Simulation summary

When ScYLi2Te4 [P-1, No. 2] is calculated with DFT-r2SCAN, the volume is 27.2 Å³/atom.